DFT results

Q: What does r2SCAN ΔSCF on r2SCAN+rVV10 geometries give for a surface Hf atom (bonded to 5 O, and to S of the adsorbate; 1.7 Å below the adsorbate-free surface's top heavy atom) beside reacted EtSH (split into C2H5S (on Hf) and H (on O)) on clean amorphous HfO2 surface (θ = 0.84 nm⁻²) (remark: its lab check passed, but had no case like this; one small patch, and a learned potential made the glass; other products may be lower; less sure for a transition metal in a compound)?
A: The core-level Hf 4f7/2 binding-energy shift (relative to the substrate's own line) is -0.20 eV, the initial-state part of the Hf 4f7/2 shift (relative to the substrate's own line) is -0.08 eV and the final-state (screening) part of the Hf 4f7/2 shift (relative to the substrate's own line) is -0.12 eV.